r2SCAN gives Li3IrPd2 (P-6m2) a calculated VBM–CBM gap of 0.00 eV.
HSE06 predicts that LiSrP (P4/nmm) has a calculated VBM–CBM gap of 1.51 eV.
HSE06 predicts that BeKB3O6 (R3, rhombohedral) has a calculated VBM–CBM gap of 7.26 eV.
HSE06 predicts that GaBH4 (R3m) has a calculated VBM–CBM gap of 3.52 eV.